Computed values

aluminum nitride, N vacancy paired with Ca replacing Al, charge +1, spin 1/2, about Cs symmetry, nucleus: Al with 4 N at 1.87 to 1.93 Å, 2.97 Å from the atom with the most spin, mean of 2 alike; DD-PBE0 on HSE06 geometries (remark: the sign means little, as η is near 1); ²⁷Al quadrupolar coupling constant 3.51 MHz
theta-alumina, N replacing O paired with F replacing O, charge -1, spin 1/2, on the O site with 3 Al at a mean 1.83 Å and the O site with 4 Al at a mean 1.93 Å, about C1 symmetry, nucleus: Al with 3 O at 1.77 to 1.80 Å and 1 F at 1.82 Å, with the most spin; DD-PBE0 on HSE06 geometries (remark: this charge is never the stable one); ²⁷Al quadrupolar coupling constant 9.13 MHz; spin density integrated over the atom's Voronoi cell 0.284 electrons